[r²SCAN ΔSCF on r²SCAN+rVV10 geometries] ZnO(101̄0) (wurtzite, clean surface), C atom (in C2H6N; bonded to 3 H and N; one of 2 alike) of the adsorbed product of the step Zr(NMe2)4 → Zr(NMe2)3* + NMe2*, adsorbed at an areal density of 0.75/nm² (remark: not checked against measurements; the product may have lower forms): shift in C 1s binding energy from C bonded to 3 H and N in gas-phase Zr(NMe2)4 (mean over 8 atoms) = -0.68 eV, initial-state part of the C 1s shift (relative to C bonded to 3 H and N in gaseous Zr(NMe2)4, a mean over 8 such atoms) = 0.44 eV, screening contribution to the C 1s CLS vs. C bonded to 3 H and N in gas-phase tetrakis(dimethylamido)zirconium, mean of 8 such atoms = -1.12 eV
[PBEsol at r²SCAN's lattice] alpha-GaN, B–vacancy defect pair (BGa–VN), charge +3, Cs symmetry, local vibrational mode: the highest of 9: harmonic vibrational wavenumber = 956 cm-1